DFT results

- *Al(CH3)BrCl → *Al(CH3)Cl + *Br on Al3Ti(110) (Al-terminated): harmonic transition-state theory on RPBE//rev-vdW-DF2 decadic logarithm of the forward rate coefficient in s⁻¹ at 200 °C 11.2, decadic logarithm of the forward rate coefficient in s⁻¹ at 300 °C 11.4, decadic logarithm of the forward rate coefficient in s⁻¹ at 400 °C 11.6, lg(k_rev/s⁻¹) at 300 °C, site-normalised, unit coverages 11.6, common logarithm of the reaction probability per molecule striking the surface from the gas at 300 °C 0.0
- reaction MoCp(CO)2(NO)* → MoCp(CO)(NO)* + CO* on Mo(110) precovered with 1.7 (Cp) per nm², cell cross-section 1.75 nm^2: harmonic transition-state theory on r2SCAN+rVV10//rev-vdW-DF2 (remark: the same calculation in rev-vdW-DF2 missed its lab check on clean surfaces' barriers; an adsorbed state may be short-lived; it may split as it lands; may be too fast, as any rise to the separated fragments isn't counted) decadic logarithm of the forward rate coefficient in s⁻¹ at 200 °C 8.1, decadic logarithm of the forward rate coefficient in s⁻¹ at 300 °C 9.0, decadic logarithm of the forward rate coefficient in s⁻¹ at 400 °C 9.6
- CH2N(ads) → CH2(ads) + N(ads) on CoAl(110) with mixed Al/Co termination: harmonic transition-state theory on RPBE//rev-vdW-DF2 decadic logarithm of the forward rate coefficient in s⁻¹ at 200 °C -6.1, decadic logarithm of the forward rate coefficient in s⁻¹ at 300 °C -2.7, decadic logarithm of the forward rate coefficient in s⁻¹ at 400 °C -0.4, lg(k_rev/s⁻¹) at 300 °C, site-normalised, unit coverages -0.2
- dissociation of adsorbed CH3CH2OH into adsorbed CH2CH2OH and H on Ru(0001): harmonic transition-state theory on RPBE//rev-vdW-DF2 decadic logarithm of the forward rate coefficient in s⁻¹ at 200 °C 4.1, decadic logarithm of the forward rate coefficient in s⁻¹ at 300 °C 5.5, decadic logarithm of the forward rate coefficient in s⁻¹ at 400 °C 6.4, lg(k_rev/s⁻¹) at 300 °C, site-normalised, unit coverages 6.8, common logarithm of the reaction probability per molecule striking the surface from the gas at 300 °C -11.0